Simulation summary

We ran r²SCAN on AlGaCu (F-43m, #216) and found that its shear modulus is 53.4 GPa, its Young's modulus is 137 GPa, its Poisson ratio is 0.28, its density is 5.69 g/cm³, its hydrostatic bulk modulus is 106 GPa and its universal anisotropy index is 0.29.
When In8Mg2Ca (C2/m, #12) is calculated with r²SCAN, the permittivity at 633 nm (ε1) is -34 and the permittivity at 633 nm (ε2) is 21.
When SnZnTlBr5 (C2/c, #15) is calculated with r2SCAN+rVV10, the calculated least direct gap with spin-orbit coupling is 2.72 eV.
When TeSeF (P-1, #2) is calculated with r2SCAN+rVV10, the states at Fermi level with spin-orbit coupling is 0.04 per eV per atom.
We ran r²SCAN on OsSrO3 (C2/m, #12) and found that its electron density of states mass is 3.4 m_e, its effective density of conduction states at 300 K is 1.6e+20 per cm³, its distance to the next conduction band of its spin is 0.09 eV, its hole mass is 7.7 m_e, its hole density of states mass is 8.8 m_e and its effective density of valence states at 300 K is 6.6e+20 per cm³.
When AlNi6Mg5 (Immm, #71) is calculated with r²SCAN, the electrons per atom (filled shells, Ni 3d) is 9.1, the band centre from the Fermi level (filled shells, Ni 3d) is -1.89 eV, the electrons per atom (filled shells, Al 3p) is 3.0 and the band centre from the Fermi level (filled shells, Al 3p) is -3.59 eV.
We ran r²SCAN on InZn2Ta (P4/mmm, #123) and found that its plasma frequency is 5.03 eV, its rms Fermi velocity is 8.57 ×10⁵ m/s, its resistivity times mean free path is 17.8 ×10⁻¹⁶ Ω m², its lowest plasma frequency is 4.96 eV, its highest plasma frequency is 5.17 eV and its resistivity times mean free path along best axis is 16.6 ×10⁻¹⁶ Ω m².
When La3CaSb4 (Pm-3m, #221) is calculated with r2SCAN+rVV10, the field gradient Vzz (Ca) is 0.00 ×10²¹ V/m², the field gradient Vzz (La) is -0.49 ×10²¹ V/m², the field gradient's asymmetry (La) is 0.00, the quadrupole coupling size (La) is 2.43 MHz and the highest NQR line (La) is 0.522 MHz.